When Ba2SrPbO in P4/mmm is calculated with PBE (remark: doubtful), the polycrystalline shear modulus in the Voigt-Reuss-Hill approximation is 25.99 GPa, the VRH-averaged elastic modulus E is 63.08 GPa, the Poisson's ratio (Voigt–Reuss–Hill average) is 0.213, the longitudinal acoustic velocity (polycrystalline average) is 3.416 km/s, the polycrystalline transverse sound velocity is 2.062 km/s and the elastic Debye temperature θ_D is 214.2 K.
We ran PET-MAD-S 1.6 (machine-learned potential) on Pt4Pd2Ge3 in No. 38 and found that its polycrystalline shear modulus in the Voigt-Reuss-Hill approximation is 19.50 GPa and its VRH-averaged elastic modulus E is 56.16 GPa.